Formula, Symmetry, Case, Method, Remark, Electron band mass [m_0], experiment
4H-SiC, P63mc, -, GGA-PBEsol, -, 0.35, "electron mass = 0.4 m_e (4H, per valley with 3 valleys, used for Richardson constant on (0001))"
LiCuCl2, P4/mmm, -, GGA-PBEsol, -, 0.33, -
InGaAl2O6, R3, -, WC, -, 0.28, -
CLYC (Cs2LiYCl6), -, -, GLLB-SC, -, 1.17, -
Y2SSe2, P-6m2, -, GGA-PBEsol, -, 0.85, -
InGaScAlO6, Cm, -, GGA-PBE, -, 0.35, -
GaP, -, ε_biax = +2% in the (110) plane, LDA, -, 0.18, "GaP (F-43m): electron mass = 0.25 m_e (n-type, cyclotron mass, B along [100], pulsed-field cyclotron resonance)"
Pb3S2Se, I4/mmm, ε_biax = +2.4% in the (001) plane, GGA-PBE, -, 0.16, -
AgCuCl2, P3m1, -, AM05, -, 0.26, -
KLiTe, P4/nmm, "+3% (001) biaxial strain, out-of-plane dimension fixed", rev-vdW-DF2, -, 0.21, -
PbHfMoO6, F-43m, -, GGA-PBE, -, 0.50, -
InGaO3, Cm, -, r²SCAN, -, 0.21, -
InAlO3, R-3c, -, LDA, -, 0.28, -
Zn4Sn2SiGeN8, P1, -, PW91, -, 0.15, -
TiSiO4, I41md, ε_biax = +1.5% in the (100) plane, GLLB-SC, doubtful, 3.23, -
C40 CrSi2, -, -1.2% uniaxial strain parallel to [0001], rSCAN, -, 0.90, "unstrained CrSi2 (C40, P6222): electron mass = 20.2 m_e (density-of-states)"
InGaAl2P4, R3m, +0.75% uniaxial strain along [0001], GGA-PBEsol, -, 0.35, -
Sn3GeO4, P21, ε_biax = -1% in the (010) plane, r²SCAN, -, 0.36, -
Ca2In2O5, Ima2, ε_biax = +0.5% in the (001) plane, r²SCAN, -, 0.34, -
WMo3Se2Te6, P3m1, -2.4% biaxial strain in the (0001) plane, rVV10, -, 0.71, -
La2ScAlO6, R-3, -, SCAN, doubtful, 2.41, -
NbVO5, Cm, ε_biax = -3.6% in the (001) plane, GGA-PBE, -, 1.65, -
Ba3HfSn2O9, P4/mmm, -, LAK, -, 0.29, -
CaGeMoO6, P312, fixed SrGeMoO6 cell, r²SCAN, -, 0.86, -
Ta2VNbO10, Amm2, P = 10 GPa, MS2, doubtful, 1.62, -
Sc2AlN3, P-3m1, -, GGA-PBEsol, -, 0.30, -
alpha-Cs3Sb2Cl9, P321, at 4 GPa, revPBE+D3(BJ), -, 0.40, -
K2TaNbO6, Pmm2, +1.2% [001]/[100] shear strain, GGA-PBE, "doubtful: the cells may differ in a second way, such as a distortion that only some of them made, so their differences needn't come from the stated change", 0.47, -
WMoSe2Te2, P-6m2, +2.25% uniaxial strain parallel to [1-100], revPBE, -, 0.49, -
orthorhombic HgO, -, +2.25% [001]/[100] shear strain, GGA-PBE, doubtful, 1.30, -
Ca4GeN4, P21/c, ε_biax = +1.5% in the (010) plane, r2SCAN+D3(BJ)-ATM, -, 0.37, -
ScInGa2O6, R3, ε_biax = +0.8% in the (0001) plane, GGA-PBEsol, -, 0.28, -